Calculated properties

r2SCAN predicts that Sr2YSbO6 (Fm-3m) (remark: has imaginary modes) has a high-frequency dielectric constant of 3.67, an optical index n of 1.92, a refractive index anisotropy (Δn) of 0.000, a sub-bandgap reflectance of 0.099, an optical polarizability of 16.1 Å³ per formula unit and a highest LO frequency of the IR-active modes of 784 cm-1.
r2SCAN+rVV10 gives trigonal Cs3Sb2Cl9 (P-3m1) a ΔEf of -1.72 eV atom⁻¹.